compound	case	theory	remark	result
amorphous SiO2 surface with an OH density of 4.1 nm⁻²	reaction C4H12NSi* + H2O → C4H13NOSi + H* at a full inhibitor layer of bis(dimethylamino)dimethylsilane (bound by SiMe2(NMe2)2 + H* → SiC4H12N* + C2H7N; 2.1 per nm²), 1.45 nm² supercell	ωB97M-V//r2SCAN+rVV10	r2SCAN+rVV10 missed its lab check on layers' densities and losses; one patch of a glass that a learned potential made; the slab has a lower form	activation energy E_a referenced to the adsorbed state 1.53 eV; apparent barrier (transition state vs. separated reactants) 0.96 eV; reaction energy from the separated reactants to the adsorbed products -0.03 eV; ΔE_rxn (separated reactants → separated products) 0.66 eV; reaction energy for desorption of the gaseous product 0.69 eV
otherwise clean Si(001)-2×1 under +3.0% in-plane strain	reaction BH2* → BH* + H* (decomposition of an adsorbed fragment; the group's H moves to a surface Si atom that is three or more bonds from its site, and its B atom bonds to a surface Si atom that is two bonds from its site) at the two atoms of one dimer (Si-BH2 and Si-H), 2.51 nm² surface cell	r2SCAN+rVV10	this method missed its lab check on barriers; a bare dimer is flat rather than buckled in some state; a spin crossing wasn't calculated; on this stretched face a flat dimer may be lower; the surface rearranged as it relaxed	activation energy barrier (E_a) 1.88 eV